DFT results

| compound | system | method | remark | mean bond distance of the stretching bonds [Å] | bond-parallel Cartesian force constant k∥ between the two bonded atoms [eV/Å²] | length of the H···O hydrogen bond [Å] |
|---|---|---|---|---|---|---|
| amorphous SiO2 with 4.1 OH per nm² | band of the O-H stretch of hydrogen-bonded OH bonded to Si (the lower in wavenumber of 2 such; one mode per cell) at the reacting site after the step (O)2Hf(NEtMe)2* + H2O → (O)2Hf(NEtMe)(OH)* + HNEtMe (earlier: Hf(NEtMe)4 binds at O-H and loses NEtMe as HNEtMe, then the grafted group loses NEtMe as HNEtMe to another O-H), 1.5 nm² cell | r2SCAN+rVV10 | one small patch, and a learned potential made the glass; the product may have lower forms | 0.984 | 38.5 | 1.61 |